Simulation summary

amorphous Si2N2O, interstitial Li, mean over sites by hybrid DFT (HSE06) (remark: this method failed its lab check in oxides; a learned potential made the glass; the carrier often lies away from the defect) => charge-state transition level (+/0) referenced to the VBM 3.60 eV, charge-state transition level (+/0) under the CBM 1.09 eV
amorphous Ta2O5, interstitial Zn, mean over sites by DFT (r2SCAN) (remark: the same calculation in HSE06 failed its lab check; a learned potential made the glass) => charge-state transition level (2+/+) referenced to the VBM 3.65 eV, charge-state transition level (+/0) referenced to the VBM 3.19 eV, charge-state transition level (2+/0) referenced to the VBM 3.42 eV
Ga₄₀O₆₀ glass (at.%), silver interstitial (Agᵢ), mean over sites by DFT (r2SCAN) (remark: the same calculation in HSE06 failed its lab check; a learned potential made the glass; only 1 of 6 sites gave a value) => charge-state transition level (+/0) referenced to the VBM 2.95 eV, charge-state transition level (0/-) referenced to the VBM 1.93 eV
amorphous O-In-Ga-Zn (14.3 at.% In, 14.3 at.% Ga and 14.3 at.% Zn, balance O), Te incorporated on the In site ($\mathrm{Te_{In}}$), mean value for the sites sampled by hybrid DFT (HSE06) (remark: this method failed its lab check; a learned potential made the glass; often metastable) => charge-state transition level (+/0) referenced to the VBM 3.47 eV, charge-state transition level (+/0) under the CBM -0.76 eV
amorphous La2O3, Y on La's site, mean over sites by hybrid DFT (HSE06) (remark: this method failed its lab check; a learned potential made the glass) => charge-state transition level (+/0) referenced to the VBM 0.65 eV, charge-state transition level (+/0) under the CBM 4.11 eV
Ge₃₃.₃₃O₆₆.₆₇ glass (at.%), tantalum at the germanium position (Ta_{Ge}), mean over sites by DFT (r2SCAN) (remark: the same calculation in HSE06 failed its lab check; a learned potential made the glass) => charge-state transition level (+/0) referenced to the VBM 3.73 eV, charge-state transition level (0/-) referenced to the VBM 3.06 eV, charge-state transition level (+/-) referenced to the VBM 3.40 eV
Si₄₂.₈₆N₅₇.₁₄ glass (at.%), iodine at the nitrogen position (I_{N}), mean over sites by hybrid DFT (HSE06) (remark: this method failed its lab check in oxides; a learned potential made the glass) => charge-state transition level (2+/0) referenced to the VBM 1.48 eV, charge-state transition level (2+/0) under the CBM 2.73 eV
Hf₃₃.₃₃O₆₆.₆₇ glass (at.%), platinum interstitial (Ptᵢ), mean over sites by hybrid DFT (HSE06) (remark: this method failed its lab check; a learned potential made the glass) => charge-state transition level (4+/3+) referenced to the VBM 1.22 eV, charge-state transition level (4+/3+) under the CBM 4.40 eV, charge-state transition level (3+/2+) referenced to the VBM 1.15 eV, charge-state transition level (3+/2+) under the CBM 4.46 eV, charge-state transition level (2+/+) referenced to the VBM 2.90 eV, charge-state transition level (2+/+) under the CBM 2.71 eV
Sc₄₀O₆₀ glass (at.%), zirconium at the scandium position (Zr_{Sc}), mean over sites by hybrid DFT (HSE06) (remark: this method failed its lab check; a learned potential made the glass) => charge-state transition level (+/0) referenced to the VBM 4.76 eV, charge-state transition level (+/0) under the CBM 0.72 eV, charge-state transition level (0/-) referenced to the VBM 5.05 eV, charge-state transition level (0/-) under the CBM 0.43 eV
amorphous Si4O5N2, interstitial Li, mean over sites by hybrid DFT (HSE06) (remark: this method failed its lab check in oxides; a learned potential made the glass; HSE06 spreads holes too much in silica; the carrier often lies away from the defect) => charge-state transition level (+/0) referenced to the VBM 4.00 eV, charge-state transition level (+/0) under the CBM 1.46 eV
amorphous HfSiO4, As on O's site, mean over sites by DFT (r2SCAN) (remark: the same calculation in HSE06 failed its lab check; a learned potential made the glass) => charge-state transition level (+/0) referenced to the VBM 2.39 eV, charge-state transition level (0/-) referenced to the VBM 2.97 eV, charge-state transition level (+/-) referenced to the VBM 2.68 eV
Zr₃₃.₃₃O₆₆.₆₇ glass (at.%), boron at the zirconium position (B_{Zr}), mean over sites by DFT (r2SCAN) (remark: the same calculation in HSE06 failed its lab check; a learned potential made the glass) => charge-state transition level (0/-) referenced to the VBM 0.48 eV
Hf₁₈.₁₈Si₁₈.₁₈N₁₈.₁₈O₄₅.₄₅ glass (at.%), copper interstitial (Cuᵢ), mean over sites by hybrid DFT (HSE06) (remark: this method failed its lab check in oxides; a learned potential made the glass; the carrier often lies away from the defect) => charge-state transition level (3+/2+) referenced to the VBM 0.51 eV, charge-state transition level (3+/2+) under the CBM 3.88 eV, charge-state transition level (3+/+) referenced to the VBM 0.76 eV, charge-state transition level (3+/+) under the CBM 3.62 eV
La₂₀Al₂₀O₆₀ glass (at.%), titanium interstitial (Tiᵢ), mean over sites by DFT (r2SCAN) (remark: the same calculation in HSE06 failed its lab check; a learned potential made the glass) => charge-state transition level (3+/0) referenced to the VBM 3.35 eV
Al₂₅Hf₁₂.₅O₆₂.₅ glass (at.%), indium at the aluminum position (In_{Al}), mean over sites by DFT (r2SCAN) (remark: the same calculation in HSE06 failed its lab check; a learned potential made the glass) => charge-state transition level (+/0) referenced to the VBM 0.20 eV, charge-state transition level (0/-) referenced to the VBM 4.17 eV, charge-state transition level (-/2-) referenced to the VBM 3.18 eV, charge-state transition level (0/2-) referenced to the VBM 3.67 eV
amorphous Al2O3, Ce on Al's site, mean over sites by DFT (r2SCAN) (remark: the same calculation in HSE06 failed its lab check; a learned potential made the glass) => charge-state transition level (+/0) referenced to the VBM 2.02 eV, charge-state transition level (0/-) referenced to the VBM 4.56 eV
amorphous Y2O3, Gd on Y's site, mean over sites by hybrid DFT (HSE06) (remark: this method failed its lab check; a learned potential made the glass) => charge-state transition level (+/0) referenced to the VBM 0.75 eV, charge-state transition level (+/0) under the CBM 4.45 eV
Al₅₀N₅₀ glass (at.%), hafnium at the aluminum position (Hf_{Al}), mean over sites by DFT (r2SCAN) (remark: the same calculation in HSE06 failed its lab check in oxides; a learned potential made the glass) => charge-state transition level (+/0) referenced to the VBM 2.37 eV, charge-state transition level (0/-) referenced to the VBM 2.56 eV, charge-state transition level (+/-) referenced to the VBM 2.47 eV
La₁₈.₁₈Si₁₈.₁₈O₆₃.₆₄ glass (at.%), platinum at the silicon position (Pt_{Si}), mean over sites by hybrid DFT (HSE06) (remark: this method failed its lab check; a learned potential made the glass) => charge-state transition level (+/0) referenced to the VBM 1.11 eV, charge-state transition level (+/0) under the CBM 4.72 eV, charge-state transition level (0/-) referenced to the VBM 1.99 eV, charge-state transition level (0/-) under the CBM 3.85 eV, charge-state transition level (-/2-) referenced to the VBM 2.50 eV, charge-state transition level (-/2-) under the CBM 3.33 eV
Te₃₃.₃₃O₆₆.₆₇ glass (at.%), tungsten at the tellurium position (W_{Te}), mean over sites by hybrid DFT (HSE06) (remark: this method failed its lab check; a learned potential made the glass) => charge-state transition level (2+/+) referenced to the VBM 2.79 eV, charge-state transition level (2+/+) under the CBM 1.13 eV
Ti₃₃.₃₃O₆₆.₆₇ glass (at.%), ruthenium at the titanium position (Ru_{Ti}), mean over sites by hybrid DFT (HSE06) (remark: this method failed its lab check; a learned potential made the glass) => charge-state transition level (-/2-) referenced to the VBM 3.40 eV, charge-state transition level (-/2-) under the CBM 0.84 eV
amorphous SnO2, W on Sn's site, mean over sites by DFT (r2SCAN) (remark: the same calculation in HSE06 failed its lab check; a learned potential made the glass; only 1 of 6 sites gave a value) => charge-state transition level (2+/0) referenced to the VBM 1.95 eV
Si₃₃.₃₃O₆₆.₆₇ glass (at.%), hydrogen at the oxygen position (H_{O}), mean over sites by DFT (r2SCAN) (remark: the same calculation in HSE06 failed its lab check; a learned potential made the glass) => charge-state transition level (+/0) referenced to the VBM 3.65 eV, charge-state transition level (0/-) referenced to the VBM 4.55 eV, charge-state transition level (+/-) referenced to the VBM 4.10 eV
La₁₈.₁₈Hf₁₈.₁₈O₆₃.₆₄ glass (at.%), indium at the hafnium position (In_{Hf}), mean over sites by hybrid DFT (HSE06) (remark: this method failed its lab check; a learned potential made the glass) => charge-state transition level (0/-) referenced to the VBM 0.84 eV, charge-state transition level (0/-) under the CBM 4.49 eV, charge-state transition level (-/2-) referenced to the VBM 4.82 eV, charge-state transition level (-/2-) under the CBM 0.51 eV, charge-state transition level (2-/3-) referenced to the VBM 3.73 eV, charge-state transition level (2-/3-) under the CBM 1.60 eV
Al₂₅Si₁₂.₅O₆₂.₅ glass (at.%), carbon at the oxygen position (C_{O}), mean over sites by hybrid DFT (HSE06) (remark: this method failed its lab check; a learned potential made the glass; HSE06 spreads holes too much in silica) => charge-state transition level (2+/+) referenced to the VBM 2.66 eV, charge-state transition level (2+/+) under the CBM 3.08 eV, charge-state transition level (+/0) referenced to the VBM 2.73 eV, charge-state transition level (+/0) under the CBM 3.01 eV, charge-state transition level (0/-) referenced to the VBM 3.12 eV, charge-state transition level (0/-) under the CBM 2.62 eV
Sr₂₀Ti₂₀O₆₀ glass (at.%), carbon interstitial (Cᵢ), mean over sites by hybrid DFT (HSE06) (remark: this method failed its lab check; a learned potential made the glass) => charge-state transition level (4+/2+) referenced to the VBM 2.74 eV, charge-state transition level (4+/2+) under the CBM 2.06 eV, charge-state transition level (2+/0) referenced to the VBM 3.62 eV, charge-state transition level (2+/0) under the CBM 1.19 eV, charge-state transition level (0/2-) referenced to the VBM 3.81 eV, charge-state transition level (0/2-) under the CBM 1.00 eV